Crystal; Space group; Method; Remark; Formation energy [eV per atom]
K2FCl; R-3m; SevenNet-0 (machine-learned potential); -; -2.34
BaSrZn; F-43m; MS-B86bl; -; 0.03
AgGaSTe; I212121; LDA; -; -0.36
Hg7S3SeTe3; R3m; SG4; doubtful: it includes the strain energy of another functional's geometry; -0.10